Calculated properties

atomic titanium adsorbed as a layer on Si/Ti-terminated Ti$_{5}$Si$_{3}$(0001), 1.44 nm² cell by optB88-vdW//rev-vdW-DF2 (remark: not checked against measurements; lies above a mixture of thinner and denser layers in rev-vdW-DF2; its magnetic state may differ from rev-vdW-DF2's; the program warned about an electronic state) → average formation energy per adsorbed species at 12.5 per square nanometre, referred to solid titanium 0.10 eV
a free-standing (001) film of 6 cation layers cut from antipolar orthorhombic (Pbca) ZrO2, indexed on a 10.1 × 5.3 × 5.1 Å cell, at -1.5% biaxial strain, bare by r2SCAN on r2SCAN+rVV10 geometries (remark: not checked against measurements) → surface formation energy (mean of both faces, relative to the equally strained crystal) 1.79 J m⁻², E − E$_{bulk}$(monoclinic P21/c, unstrained) 547.7 meV per cation, parent-crystal energy at the film's strain, referenced to the bulk monoclinic P21/c phase at zero strain 68.8 meV per cation, absolute vacuum-level difference between the two surfaces 0.00 eV
gas-phase ion-pair formation e⁻ + GaMe2Ph → GaMe2⁺ + Ph⁻ + e⁻ by ωB97M-V//ωB97X-D3(BJ) (remark: not checked against measurements) → thermodynamic energy threshold E$_{thr}$ at 0 K 8.51 eV
the aqueous cleavage of the Ge-O bond of Ge(OH)2F-OSiH3 (a cluster model of SiGe's oxide) by H3PO4, 3 further explicit waters, etchant at 1 mol/L, an alternative to the lowest path found, associative path by LC-ωPBE-D3(BJ)/SMD//B3LYP-D4 (remark: this method missed its lab check) → activation free energy at 25 °C (largest rise from the reactants or any earlier minimum) 51.2 kJ/mol
clean GaN(11-20), reaction H2O(g) → OH* + H* (dissociative adsorption; OH goes to the Ga atom and H to the N atom) at two bonded surface atoms (bare Ga and bare N), 1.14 nm² cell by transition-state theory on ωB97M-V//r2SCAN+rVV10 (remark: r2SCAN+rVV10 missed its lab check on barriers) → log10(rate/s⁻¹) per free site from the gas at 1 Torr, 700 °C 4.1, log10(rate/s⁻¹) per free site from the gas at 1 Torr, 900 °C 3.8, log10(rate/s⁻¹) per free site from the gas at 1 Torr, 1100 °C 3.7, base-10 logarithm of the rate constant (s⁻¹) at 700 °C, with the adsorbed state as the initial state 7.8, base-10 logarithm of the rate constant (s⁻¹) at 900 °C, with the adsorbed state as the initial state 8.8, base-10 logarithm of the rate constant (s⁻¹) at 1100 °C, with the adsorbed state as the initial state 9.5
Pd13 Tl9 (P$\bar{3}$m1), r2SCAN structure by PBEsol + Boltzmann transport with a constant relaxation time (remark: the same calculation in r2SCAN missed its lab check on Hall coefficients for a constant mean free path; a component's sign depends on the scattering that is assumed) → ordinary low-field Hall coefficient R$_{H}$ for B ∥ a at 295 K (negative for electrons) -4.08 ×10⁻¹⁰ m³/C, low-field ordinary R$_{H}$ (295 K, H ∥ c) -2.09 ×10⁻¹⁰ m³/C, ordinary Hall effect (OHE) coefficient averaged over orientations at 295 K (weak field, negative for electrons) -3.42 ×10⁻¹⁰ m³/C
cubic rocksalt (B1) GaN with zinc and hafnium substituting 25% and 25% of the cations, respectively, stress-free, one quasi-random Ga24Zn12Hf12N48 cell by r2SCAN (remark: the same calculation in r2SCAN+rVV10 missed its lab check) → ΔE vs. wurtzite (B4) 409.9 meV per formula unit
amorphous SiO$_{2}$ surface bearing 4.1 OH groups per nm², bis(ethylcyclopentadienyl)ruthenium adsorbed on a full inhibitor layer of methanesulfonic acid (bound by MeSO3H + OH* → CH3SO3* + H2O; 3.4 per nm²), less one molecule per cell,, 1.45 nm² cell by rev-vdW-DF2//r2SCAN+rVV10 (remark: not checked against measurements; one patch of a glass that a learned potential made; the slab has a lower form) → ΔE$_{ads}$ for the molecularly adsorbed state (negative = stable) -0.79 eV
β-Si$_{3}$N$_{4}$, $\mathrm{Mg_{Si}}$–$\mathrm{V_{N}}$ pair, on the N site with 3 Si neighbours at a mean 1.73 Å, net spin 0 μB at charge +1 and 1 μB at charge 0 by r2SCAN (remark: a lower electronic state was found; one charge is never the lowest (negative U); the carrier changes its orbital on the way; such barriers missed their lab check, and real ones can be far lower) → Marcus barrier for electron capture in charge state +1 0.73 eV, classical barrier to hole trapping by the defect in charge state 0, from configuration-coordinate curves 0.10 eV, Marcus-theory energy barrier to hole capture, initial charge 0 0.11 eV
MoOBr* dissociation to MoBr* + O* at the (111) surface of molybdenum by rev-vdW-DF2 (remark: this method puts whole depositions too far uphill) → energy of reaction with all species adsorbed separately 0.10 eV
gaseous MoO2(OMe)⁻, singlet, anion of: methoxodioxomolybdenum by B2GP-PLYP-D3(BJ)//ωB97X-D3(BJ) → E(triplet) − E(singlet) 0.34 eV
missing O atom with 2 H atoms added, near the boundary of amorphous HfO$_{2}$ on amorphous InGaZn$_{4}$O$_{7}$, 0.2 Å into the amorphous HfO2 from interface 1 by r2SCAN (remark: one site in one model; the defect moves or rebonds away from this site; a lower structure may be missing; a nearby site is lower; a lower state of another sort isn't counted; includes a wider rearrangement of the stack; not checked against measurements) → binding energy of 2 H relative to free atoms (positive = bound), in charge state +2 before and after 3.94 eV
pristine Ru(0001), bis(ethylcyclopentadienyl)ruthenium adsorbed on a full inhibitor layer of 1-hexyne (bound by BuCCH → C6H9* + ½ H2; 6.3 per nm²), 1.57 nm² cell by transition-state theory on optB88-vdW//r2SCAN+rVV10 (remark: not checked against measurements; with estimated vibrations) → log10 of the molecular desorption rate constant in s⁻¹ at 150 °C 10.2, log10 of the molecular desorption rate constant in s⁻¹ at 250 °C 11.8, log10 of the molecular desorption rate constant in s⁻¹ at 350 °C 12.8
Al1 C1 V2 (P6$_{3}$/mmc), Cu diffusing by the vacancy mechanism, on Al's site, paired with a vacancy of Al by r2SCAN → magnetic moment of Cu in the lowest-energy state 0.0 μB, ΔV$_{rel}$ (ground state) -2.1 Å^3, shortest Cu–V interatomic distance in the most stable configuration 2.73 Å, shortest Cu–Al interatomic distance in the most stable configuration 2.79 Å
otherwise H-terminated Si(110), band of the bend of SiH bonded to three Si (mixed with the bend of SiH bonded to Ge and two Si; one mode per cell) at the reacting site before the step SiH2Cl2(g) → SiHCl2* + H* (at two bonded surface atoms (bare Ge and bare Ge)), 1.3 nm² cell by r2SCAN+rVV10 → band composition (share of the assigned motion) 75 %
monoclinic HfO$_{2}$ (P2$_{1}$/c), $\mathrm{V_{Hf}}$ center, net spin 1 μB at charge -3 and 0 μB at charge -4 by r2SCAN (remark: one charge is never the lowest (negative U); the host also self-traps holes; such energies were too low in their lab check) → vertical valence-band-to-defect transition energy, initial charge -3 2.63 eV